First-principles data

When Cu2In (η, P63/mmc) is measured, the formation enthalpy is -24 kJ/mol.
Q: What does HSE give for Cu2In (Fd-3m, No. 227) (remark: doubtful: it includes the strain energy of another functional's geometry)?
A: The formation enthalpy is -0.05 eV atom⁻¹.

Task: estimate the LDA result for InGaAl2N4 (Cm, No. 8) (remark: doubtful: it includes the strain energy of another functional's geometry).
Answer: formation enthalpy -1.07 eV atom⁻¹

Q: What does GAM give for LiCuInGaTe4 (I-4, No. 82)?
A: The formation enthalpy is -0.35 eV atom⁻¹.

Task: estimate the GGA-PBEsol result for Ba3Cu2O5 (Immm, No. 71).
Answer: formation enthalpy -1.89 eV atom⁻¹

Q: What does PET-OMat-S (machine-learned potential) give for Cr2Ni (Fd-3m, No. 227)?
A: The formation enthalpy is 0.26 eV atom⁻¹.

Task: estimate the r2SCAN-L result for Hf2InC (R3m, No. 160).
Answer: formation enthalpy -0.76 eV atom⁻¹

Q: What does LDA give for Pb5S4Se (R3m)?
A: The formation enthalpy is -0.44 eV atom⁻¹.

Task: estimate the SevenNet-0 (machine-learned potential) result for BaSn2 (Fd-3m).
Answer: formation enthalpy -0.62 eV atom⁻¹

Q: What does r2SCAN+rVV10 give for Cu3MoAs2 (P-4m2, No. 115)?
A: The formation enthalpy is 0.00 eV atom⁻¹.

Task: estimate the BEEF-vdW result for Ti3Pb (Cmcm).
Answer: formation enthalpy -0.02 eV atom⁻¹

Q: What does r2SCAN+D3(BJ) give for Cd2GeSiN4 (I-4, No. 82)?
A: The formation enthalpy is -0.46 eV atom⁻¹.

Q: What does LDA give for ZnPbP2 (I-42d, No. 122)?
A: The formation enthalpy is -0.03 eV atom⁻¹.

Task: estimate the SG4 result for La2Cu2GeZn (P-6m2, No. 187).
Answer: formation enthalpy -0.42 eV atom⁻¹

Task: estimate the GGA-PBEsol result for Mg2Cd2HgSe5 (Imm2, No. 44).
Answer: formation enthalpy -0.75 eV atom⁻¹

Q: What does LDA give for LaAg2InO4 (P-3m1, No. 164)?
A: The formation enthalpy is -1.65 eV atom⁻¹.

Q: What does PET-OMat-S (machine-learned potential) give for Zr2Mo2CN3 (Cmmm)?
A: The formation enthalpy is -0.83 eV atom⁻¹.